{"compound": "Mg solute at the Σ9(114)[1-10] STGB in bcc W", "system": "substituted for the most compressed W atom, one solute atom per 0.85 nm² of grain boundary", "method": "r2SCAN meta-GGA", "remark": "this method missed its lab check", "segregation energy relative to a substitutional site in bulk W (negative = favorable segregation) [eV]": -0.04}